First-principles data

tetragonal PbB2Se4 (space group I422) by r²SCAN, averaged at 300 K, over all directions => mean hole mass 0.54 mₑ
rhombohedral Ag24S8ClF7 (space group R3) by r²SCAN => density 6.55 g/cm³, energy above competing phases 14 meV/atom, cohesive energy 3.02 eV/atom
(1-10) triclinic Ni7PtSi8 surface (space group P-1), nonmagnetic calculation by r²SCAN+rVV10 => surface energy 2.1 J/m2
orthorhombic Ca3VN3 (space group Cmcm) by r²SCAN => density 3.20 g/cm³, energy above competing phases -38 meV/atom, cohesive energy 4.88 eV/atom
Ba2CdGe2O7 (space group P-421m) by r²SCAN+rVV10 => density 5.23 g/cm³, energy above competing phases -5 meV/atom, cohesive energy 5.16 eV/atom
triclinic RbTlS4 (space group P1) by r²SCAN+rVV10 => volume 28 Å³/atom
orthorhombic CdZn4Se4S (space group Imm2) by r²SCAN => binding energy of a hydrogen-like donor 21.1 meV, orbital radius of a hydrogen-like donor 35.9 Å, static permittivity that screens a point charge 9.5
orthorhombic strontium thioaluminate (space group Cccm) by an optimally tuned hybrid with spin-orbit coupling => calculated band gap 6.0 eV